DFT-r2SCAN predicts that an O atom (bonded to 3 In and 1 Ga; 2.60 Å from the defect) at an O vacancy holding two H (charge +2; as one H on metal and a hydroxyl; the missing O was bonded to 3 In; nearest metals In at 1.8 Å, In at 2.2 Å, In at 2.3 Å, In at 3.7 Å and In at 3.7 Å) in a-In-Ga-O (cation ratio In:Ga = 3:1) (remark: not checked against measurements; a learned potential made the glass; without the cell's charged background, about 0.2 eV higher per unit of positive charge; with the core hole its sign may differ) has an O 1s XPS binding energy shift (initial-state approximation) referenced to the mean of all O sites in the defect-free film of 0.20 eV and an initial-state contribution to the O 1s binding energy shift, referenced to the same atom with no defect present of 0.14 eV.
harmonic transition-state theory on RPBE//rev-vdW-DF2 predicts that the reaction Ni(acac)2* → Ni(acac)* + acac* on Al/Ni-terminated NiAl(110) precovered with 1.8 acac per nm² (1.64 nm² cell, acac: acetylacetonate) (remark: DFT didn't follow the whole path; may be too fast, as any rise to the separated fragments isn't counted) has a base-10 logarithm of the reaction probability per incident gas molecule at 300 °C, if not blocked by the layer of -22.1.
optB88-vdW//rev-vdW-DF2 gives bond scission in Si₃H₈* giving SiH₃SiHSiH₃* + H* on Si-terminated tetragonal MoSi₂(112) after adsorption of an additional 16.9 Si atoms nm⁻² (1.24 nm² surface supercell) (remark: the same calculation in rev-vdW-DF2 missed its lab check on clean surfaces' barriers; the layer has a lower arrangement that the search missed; the surface itself rearranges; counts from the reactant's rearranged layer) an ETS − E(gas-phase reactant) of -0.32 eV.
r2SCAN + T-matrix and Boltzmann transport predicts that P at the O position (PO) in alpha-Al₂O₃ (zero charge, 1 unpaired e⁻, directional avg.) (remark: this method missed its lab check; leaves out scattering by the defect's spin or reorientation) has a defect density required to reduce the lattice thermal conductivity by 10% at 300 K of 2.8e+19 per cm³ and a defect density required to reduce the lattice thermal conductivity by 50% at 300 K of 4.4e+20 per cm³.
r2SCAN-D4//ωB97X-D3(BJ) gives the gas-phase ion-pair formation e⁻ + Co(acac)3 → Co(acac)2⁺ + acac⁻ + e⁻ (acac: acetylacetonato) (remark: not checked against measurements) a thermochemical threshold Eth(0 K) of 6.75 eV.
DFT-r2SCAN gives wurtzite-structure GaN with 33.3% of its cation sites occupied by Gd (cell and ions relaxed to zero stress, single Ga₃₂Gd₁₆N₄₈ SQS cell) (remark: not checked against measurements) an a-axis lattice parameter of 3.413 angstrom and a lattice constant c of 5.370 angstrom.
LAK on r2SCAN geometries predicts that 3C-SiC (space group F-43m) doped with 1.8×10²¹ cm⁻³ Te occupying 3.7% of the Si sites (non-SOC calculation, ordered array of charge-neutral dopants, undoped r2SCAN cell parameters, dopant point group -43m) (remark: not checked against measurements; another form is close in energy, and other methods may prefer it; the Fermi level is uncertain) has a Fermi level position above the CBM of 1.004 eV.
DFT-r2SCAN gives an O atom (bonded to 2 Ga and 2 Zn; 3.26 Å from the defect) at interstitial H (charge -1; as a hydroxyl; nearest metals Zn at 2.4 Å, Zn at 2.5 Å, In at 2.6 Å, In at 2.8 Å and In at 3.0 Å) in amorphous mixed oxide of indium, gallium and zinc in the atomic proportions 2:1:1 (remark: such values missed their lab check; a learned potential made the glass; metals trap two of the electrons, and in HSE06 such forms are almost never as stable as charge +1) a nuclear quadrupole coupling constant C_Q of ¹⁷O of 1.99 MHz and an EFG tensor asymmetry of 0.61.